| Formula | Symmetry | Functional | Result |
|---|---|---|---|
| LiAl(CO3)2 | R-3 | DFT (r2SCAN) | calculated density 2.95 g cm⁻³; energy relative to the most stable decomposition products -48 meV/atom; E$_{coh}$ 5.84 eV per atom |
| Ag$_{3}$InGeO$_{5}$ | P$\bar{1}$ | DFT (r2SCAN) | calculated density 7.22 g cm⁻³; energy relative to the most stable decomposition products 70 meV/atom; E$_{coh}$ 3.93 eV per atom; D(E$_{F}$) 0.03 per eV per atom |